amorphous InZnO_x (In/Zn = 1/3), Zn atom (bonded to 4 O at 1.90 to 2.03 Å) (the lower in coupling of 2 such), defect-free, quenched sample 7 | LAK on r²SCAN geometries (remark: such values missed their lab check; a learned potential made the glass; the sign means little, as η is near 1) | quadrupole coupling C_Q of ⁶⁷Zn: -15.2 MHz
a-In–Ga–Zn–O with cation ratio In:Ga:Zn = 5:1:3, Zn atom (bonded to 5 O; 2.30 Å from the defect) at interstitial H (charge -1; as a hydroxyl; nearest metals Zn at 2.3 Å, In at 2.6 Å, Ga at 2.8 Å, In at 2.9 Å and Zn at 3.0 Å) | HSE06 on r²SCAN geometries (remark: such values missed their lab check; a learned potential made the glass; it may ionize in a larger cell; metals trap two of the electrons, and in HSE06 such forms are almost never as stable as charge +1) | quadrupole coupling C_Q of ⁶⁷Zn: -11.6 MHz
amorphous In-Ga-Zn oxide (In:Ga:Zn = 2:1:3), Zn atom (bonded to 4 O; 3.38 Å from the defect) at an O vacancy (charge 0; the missing O was bonded to 1 Ga and 3 Zn; nearest metals Ga at 1.6 Å, Zn at 1.7 Å, Zn at 1.9 Å, Zn at 2.4 Å and Zn at 3.4 Å) | HSE06 on r²SCAN geometries (remark: such values missed their lab check; a learned potential made the glass) | quadrupole coupling C_Q of ⁶⁷Zn: 14.8 MHz
a-In–Ga–Zn–O with cation ratio In:Ga:Zn = 2:1:2, Zn atom (bonded to 4 O; 2.34 Å from the defect) at interstitial H (charge -1; as a hydroxyl; nearest metals Zn at 2.3 Å, Zn at 2.4 Å, In at 2.4 Å, Zn at 2.5 Å and Ga at 3.3 Å) | LAK on r²SCAN geometries (remark: such values missed their lab check; a learned potential made the glass; it may ionize in a larger cell; metals trap two of the electrons, and in HSE06 such forms are almost never as stable as charge +1) | quadrupole coupling C_Q of ⁶⁷Zn: -14.8 MHz
amorphous InZnO_x (In/Zn = 1/5), Zn atom (bonded to 4 O; 2.53 Å from the defect) at an O vacancy holding two H (charge +2; as one H on metal and a hydroxyl; the missing O was bonded to 4 Zn; nearest metals Zn at 1.9 Å, Zn at 2.0 Å, Zn at 2.2 Å, Zn at 2.4 Å and Zn at 2.7 Å) | DFT-r2SCAN (remark: such values missed their lab check; a learned potential made the glass) | quadrupole coupling C_Q of ⁶⁷Zn: 14.1 MHz | field-gradient asymmetry η: 0.77
amorphous Ga-Zn oxide (Ga:Zn = 1:1), Zn atom (bonded to 5 O; 3.80 Å from the defect) at an O vacancy holding one H (charge -1; as H on metal; the missing O was bonded to 2 Ga and 1 Zn; nearest metals Ga at 1.8 Å, Ga at 1.8 Å, Zn at 2.4 Å, Zn at 3.0 Å and Zn at 3.3 Å) | DFT-r2SCAN (remark: such values missed their lab check; a learned potential made the glass; metals trap two of the electrons) | quadrupole coupling C_Q of ⁶⁷Zn: -30.6 MHz | field-gradient asymmetry η: 0.89
amorphous InZnO_x (In/Zn = 1/2), Zn atom (bonded to 4 O; 2.41 Å from the defect) at interstitial H (charge +1; as a hydroxyl; nearest metals Zn at 2.3 Å, Zn at 2.4 Å, In at 2.5 Å, Zn at 2.5 Å and Zn at 2.6 Å) | LAK on r²SCAN geometries (remark: such values missed their lab check; a learned potential made the glass) | quadrupole coupling C_Q of ⁶⁷Zn: 16.5 MHz
amorphous InZnO_x (In/Zn = 1/1), Zn atom (neighbours O at 1.91, 1.95 and 1.99 Å; H at 1.64 Å; nearest metal Zn at 2.62 Å; 1.64 Å from the defect) at interstitial H (charge -1; as H on metal; nearest metals Zn at 1.6 Å, Zn at 1.7 Å, In at 3.3 Å, Zn at 3.5 Å and In at 3.6 Å) | DFT-r2SCAN (remark: such values missed their lab check; a learned potential made the glass; usually not the lowest form at this charge) | quadrupole coupling C_Q of ⁶⁷Zn: 13.2 MHz | field-gradient asymmetry η: 0.68
amorphous In-Ga-Zn oxide (In:Ga:Zn = 1:3:2), Zn atom (bonded to 4 O; 2.82 Å from the defect) at interstitial H (charge -1; as a hydroxyl; nearest metals Ga at 2.3 Å, Zn at 2.4 Å, Zn at 2.7 Å, In at 2.8 Å and Ga at 2.8 Å) | HSE06 on r²SCAN geometries (remark: such values missed their lab check; a learned potential made the glass; metals trap two of the electrons, and in HSE06 such forms are almost never as stable as charge +1; includes a lasting rearrangement of the glass) | quadrupole coupling C_Q of ⁶⁷Zn: -21.4 MHz
amorphous GaZnO_x (Ga/Zn = 1/5), Zn atom (bonded to 3 O; to 4 O without the defect; 2.26 Å from the defect) at interstitial H (charge -1; as a hydroxyl; nearest metals Zn at 2.3 Å, Zn at 2.4 Å, Zn at 2.6 Å, Ga at 2.6 Å and Zn at 2.6 Å) | LAK on r²SCAN geometries (remark: such values missed their lab check; a learned potential made the glass; metals trap two of the electrons, and in HSE06 such forms are almost never as stable as charge +1; includes a lasting rearrangement of the glass) | quadrupole coupling C_Q of ⁶⁷Zn: 18.2 MHz
amorphous GaZnO_x (Ga/Zn = 2/1), Zn atom (bonded to 3 O and 1 H; to 3 O without the defect; 1.73 Å from the defect) at interstitial H (charge -1; as H on metal; nearest metals Zn at 1.7 Å, Zn at 1.7 Å, Ga at 2.5 Å, Ga at 3.1 Å and Ga at 3.3 Å) | DFT-r2SCAN (remark: such values missed their lab check; a learned potential made the glass; usually not the lowest form at this charge; includes a lasting rearrangement of the glass) | quadrupole coupling C_Q of ⁶⁷Zn: 20.8 MHz | field-gradient asymmetry η: 0.50
amorphous InGaZnO4 of low density (5.24 g/cm³), Zn atom (bonded to 4 O; to 5 O without the defect; 2.73 Å from the defect) at interstitial H (charge +1; as a hydroxyl; nearest metals Ga at 2.4 Å, In at 2.6 Å, Zn at 2.7 Å, Ga at 2.9 Å and Zn at 3.4 Å) | LAK on r²SCAN geometries (remark: such values missed their lab check; a learned potential made the glass) | quadrupole coupling C_Q of ⁶⁷Zn: 14.8 MHz
amorphous In-Ga-Zn oxide (In:Ga:Zn = 1:3:6), Zn atom (bonded to 4 O at 2.00 to 2.19 Å), defect-free, quenched sample 5 | r²SCAN with semicore states (remark: such values missed their lab check; a learned potential made the glass) | quadrupole coupling C_Q of ⁶⁷Zn: 20.5 MHz
amorphous In-Zn oxide (In:Zn = 2:1), Zn atom (bonded to 4 O at 1.87 to 2.06 Å), defect-free, quenched sample 6 | r²SCAN with semicore states (remark: such values missed their lab check; a learned potential made the glass) | quadrupole coupling C_Q of ⁶⁷Zn: 22.6 MHz
a-In–Ga–Zn–O with cation ratio In:Ga:Zn = 3:2:1, Zn atom (bonded to 4 O; 2.64 Å from the defect) at interstitial H (charge -1; as a hydroxyl; nearest metals In at 2.6 Å, Zn at 2.6 Å, In at 2.7 Å, Ga at 2.8 Å and Ga at 3.0 Å) | LAK on r²SCAN geometries (remark: such values missed their lab check; a learned potential made the glass; it may ionize in a larger cell; metals trap two of the electrons, and in HSE06 such forms are almost never as stable as charge +1) | quadrupole coupling C_Q of ⁶⁷Zn: 28.8 MHz
amorphous Ga-Zn oxide (Ga:Zn = 1:2), Zn atom (bonded to 4 O at 1.96 to 2.16 Å), defect-free, quenched sample 4 | LAK on r²SCAN geometries (remark: such values missed their lab check; a learned potential made the glass) | quadrupole coupling C_Q of ⁶⁷Zn: 32.2 MHz